DFT results

With HSE06 on r2SCAN geometries, we obtain for an In atom (bonded to 5 O; to 6 O without the defect; 2.45 Å from the defect) at an O vacancy (charge +2; the missing O was bonded to 4 In; nearest metals In at 2.3 Å, In at 2.5 Å, In at 2.6 Å, Zn at 3.2 Å and In at 3.4 Å) in amorphous 4:2:3 indium-gallium-zinc oxide (remark: such values missed their lab check, which had only other elements; a learned potential made the glass) a quadrupole coupling C_Q of ¹¹⁵In of 242 MHz.

With LAK on r2SCAN geometries, we obtain for a Ga atom (bonded to 4 O at 1.82 to 1.90 Å) in amorphous 1:4:1 indium-gallium-zinc oxide (defect-free, melt-quenched sample 8) (remark: such values missed their lab check; a learned potential made the glass) a quadrupole coupling C_Q of ⁷¹Ga of -17.0 MHz.